{"compound": "CuGa2AsSe2", "space_group": "I-4m2, No. 119", "method": "r²SCAN", "bulk modulus [GPa]": 70}
{"compound": "Ga4Ge3SiSe4", "space_group": "R-3m", "method": "r2SCAN+D4 with independent particles and HSE06's gap", "spread in the absorption edge across light polarizations [eV]": 1.03, "theoretical maximum solar cell efficiency for a film 500 nm thick [%]": 26.5, "electronic contribution to the relative permittivity at the independent-particle level": 8.76, "absorption coefficient at 589 nm [per μm]": 2.34}